r2SCAN+rVV10//rev-vdW-DF2 predicts that Al(CH3CH(CH2)CH3)3 adsorbed on Al-terminated RuAl(100) precovered with 1.9 tmm per nm² (1.61 nm² cell, tmm: trimethylenemethane) (remark: the same calculation in rev-vdW-DF2 missed its lab check on clean surfaces) has an adsorbate binding energy (negative = attractive) of -0.96 eV. optB88-vdW//rev-vdW-DF2 predicts that HCOOH/Rh(211) with 1.7 acac nm⁻² preadsorbed (1.78 nm² cell, acac: acetylacetonate) (remark: the same calculation in rev-vdW-DF2 missed its lab check on clean surfaces) has an adsorbate binding energy (negative = attractive) of -1.01 eV. RPBE//rev-vdW-DF2 gives IrCl3 adsorbed on Ir(111) with an O precoverage of 9.7 nm⁻² (in-plane cell area 1.03 nm²) (remark: the same calculation in rev-vdW-DF2 missed its lab check on clean surfaces; the layer rearranges into a higher form than its reference, and a lower one may exist; the search may have missed a lower arrangement of the layer) an adsorbate binding energy (negative = attractive) of -0.85 eV. vdW-DF2 predicts that MeOH adsorbed on bare tetragonal W2N(001), of the β-Mo2N type (intact molecule, surface coverage 0.68 nm^-2) (remark: the same calculation in r2SCAN+rVV10 missed its lab check; the surface is metastable, as it has a lower form) has an electronic adsorption energy ΔE_ads, exothermic negative of -0.99 eV. RPBE-D3//r2SCAN+rVV10 predicts that WF6 adsorbed on AlN(10-10) whose surface Al and N atoms each bind a single F and a single H, respectively (intact molecule, surface coverage 1.08 nm^-2) (remark: not checked against measurements) has an electronic adsorption energy ΔE_ads, exothermic negative of -0.41 eV. HSE06-D3//r2SCAN+rVV10 predicts that aniline adsorbed on fluorinated wurtzite ZnO(0001), with 5.6 bridging F per nm² (coverage 0.92 per nm², intact) (remark: not checked against measurements; the slab has an unscreened polarization field; a bond of the surface opens) has an electronic adsorption energy ΔE_ads, exothermic negative of -2.14 eV. rev-vdW-DF2//r2SCAN+rVV10 gives ruthenocene on a pristine NiO(100) surface (intact molecule, surface coverage 0.73 nm^-2) (remark: not checked against measurements; no Hubbard U) an electronic adsorption energy ΔE_ads, exothermic negative of -0.66 eV. optB88-vdW//rev-vdW-DF2 predicts that Si2Cl6 at Ni-terminated Ni2Si(100) (δ phase, b < a < c axis convention) precovered by 13.4 Si per nm² (in-plane cell area 1.05 nm²) (remark: the same calculation in rev-vdW-DF2 missed its lab check on clean surfaces) has an adsorbate binding energy (negative = attractive) of -0.76 eV.